Computed values

Sb4Te2Se (P-3m1), temperature: 300; Boltzmann equation in r²SCAN+rVV10; mean fractional phonon linewidth ⟨Γ/ω⟩ at T = 300 K from vdW-corrected r²SCAN 2.1 %; relative coherence contribution to the lattice thermal conductivity at 300 K (BTE, r2SCAN) 3.45 %